formula  space group  theory  free-carrier plasma frequency [eV]  root-mean-square Fermi velocity [×10⁵ m/s]  bulk resistivity × electron mean free path [×10⁻¹⁶ Ω m²]  smallest intraband plasma frequency [eV]  ωp,max [eV]  product of bulk resistivity and mean free path (ρ0λ) along the optimal axis [×10⁻¹⁶ Ω m²]
YAgGa₂  Cmcm  r²SCAN  4.28  6.21  17.8  3.91  4.71  15.2
Ca₂NiGe  R3m  r2SCAN+rVV10  3.61  4.89  20.0  2.45  4.07  16.8
LaCo₆Si₄  P6̄m2  r²SCAN  2.26  2.52  26.5  1.86  2.89  19.5
Ca3RhIn3Ge2  P-62m  r²SCAN  3.51  4.16  19.6  3.41  3.56  17.8